We ran r²SCAN on tetragonal Cd5Cu (space group P4/mmm) and found that its lowest optical phonon at the zone centre (negative if imaginary) is 24.39 cm⁻¹. We ran GGA-PBEsol on orthorhombic In4BSb5 (space group Imm2) (ε_biax = +0.5% in the (001) plane) and found that its lowest optical phonon at the zone centre (negative if imaginary) is 32.94 cm⁻¹. We ran r²SCAN on CrB-type ScSi (uniaxial strain ε = -1% along [010]) and found that its lowest optical phonon at the zone centre (negative if imaginary) is 195.2 cm⁻¹. We ran r²SCAN on monoclinic In2AlGaAs2Sb2 (space group Pm) and found that its lowest optical phonon at the zone centre (negative if imaginary) is 45.01 cm⁻¹. We ran PET-MAD-S 1.6 (machine-learned potential) on hexagonal TaWInC (space group P-6m2) and found that its lowest optical phonon at the zone centre (negative if imaginary) is 47.38 cm⁻¹. We ran HISS on tetragonal IrAgCu2 (space group P4/mmm) and found that its lowest optical phonon at the zone centre (negative if imaginary) is 81.96 cm⁻¹. We ran GGA-PBEsol on orthorhombic Y2ScRh3Ni3In3 (space group Imm2) (+1% equibiaxial strain in (010), other strain components zero) and found that its lowest optical phonon at the zone centre (negative if imaginary) is 52.56 cm⁻¹. When tetragonal CsRbBr2F2 (space group I4mm) (under 3 GPa) is calculated with GGA-PBEsol, the lowest optical phonon at the zone centre (negative if imaginary) is 33.30 cm⁻¹, the mean electronic relative permittivity is 3.139, the long-wavelength refractive index (mean over directions) is 1.772 and the birefringence (extraordinary less ordinary index) is 0.440. We ran HSE on rhombohedral Ca2Pd3Zn (space group R-3m) and found that its lowest optical phonon at the zone centre (negative if imaginary) is 73.80 cm⁻¹. When tetragonal TiRhCo2 (space group I4/mmm) (under 4.5 GPa) is calculated with HISS, the lowest optical phonon at the zone centre (negative if imaginary) is 29.27 cm⁻¹. We ran SevenNet-l3i5 (machine-learned potential) on tetragonal AgZnAsSe4 (space group I-4) and found that its lowest optical phonon at the zone centre (negative if imaginary) is 39.00 cm⁻¹. We ran BEEF-vdW on rhombohedral Sr2BN2I (space group R-3m) and found that its lowest optical phonon at the zone centre (negative if imaginary) is 47.97 cm⁻¹. When monoclinic Zn4SSeTe2 (space group Cm) (uniaxial strain ε = -3% along [010]) is calculated with r²SCAN, the lowest optical phonon at the zone centre (negative if imaginary) is 49.11 cm⁻¹. We ran BEEF-vdW on tetragonal AgSc2In (space group P4/mmm) (at the lattice parameters of MgSc2In) and found that its lowest optical phonon at the zone centre (negative if imaginary) is 76.45 cm⁻¹. When trigonal Ga3As2Sb (space group P3m1) is calculated with GGA-PBEsol, the lowest optical phonon at the zone centre (negative if imaginary) is 44.18 cm⁻¹, the mean lattice thermal conductivity at 300 K is 19.94 W/(m K), the lattice thermal conductivity across the c axis at 300 K is 21.34 W/(m K), the lattice thermal conductivity along the c axis at 300 K is 17.12 W/(m K) and the mean lattice thermal conductivity at 300 K with a single isotope of each element is 20.33 W/(m K). We ran PET-OMat-S (machine-learned potential) on orthorhombic perovskite BiInO3 (space group Pna21) (+1.5% equibiaxial strain in (010), other strain components zero) and found that its lowest optical phonon at the zone centre (negative if imaginary) is 58.57 cm⁻¹.